Within HSE, CdLi2P2Zn (space group #160) is found to have a calculated lowest direct bandgap of 1.81 eV.

L12 yttrium trialuminide was studied in r²SCAN with the coupling to phonons, where its r2SCAN Sommerfeld coefficient equals 3.16 mJ/(mol K²).

Ti3SiC2 (titanium silicon carbide) (space group #194) was studied in r²SCAN, where its solar absorptance α_s (flat surface) equals 46 %, its −ε_1/ε_2 at 633 nm equals 0.00, its reflectivity at 633 nm equals 52 %, its visible light transmittance of a film 10 nm thick equals 22 %, its absolute reflectance anisotropy between polarizations at 633 nm equals 1 points and its principal plasma energy ratio ħω_p,mid/ħω_p,max equals 1.

Within PBEsol with the coupling to phonons, LaCl (space group P63/mmc) is found to have a γ of 2.91 mJ/(mol K²).

Within r²SCAN, AlF5Pb (space group #75) is found to have a ΔE_f of -3.28 eV per atom.

Within r²SCAN+rVV10, from the optical spectrum, CsAu (cesium auride) (space group #194) is found to have a plasma frequency of the conduction electrons of 2.36 eV.

Within a calculation of effective masses (r²SCAN on HSE06's structure, without spin-orbit coupling), AlAsO4 (space group I41md) is found to have a hole effective mass in the lightest direction of 1.26 m_0, a maximum eigenvalue of the hole effective-mass tensor of 1.99 m_0, a splitting between the top two valence bands at the VBM of 0.63 eV, a closest approach in energy of the next band to the lowest conduction band in the vicinity of the CBM of 2.88 eV and a minimum splitting between the top two valence bands near the VBM of 0.56 eV.

B6C3Nb7 (space group #65) was studied in r²SCAN, where its density ρ equals 7.39 g cm⁻³, its energy above the convex hull of competing phases equals -18 meV/atom, its cohesion energy equals 7.33 eV per atom and its N(E_F) equals 0.18 per eV per atom.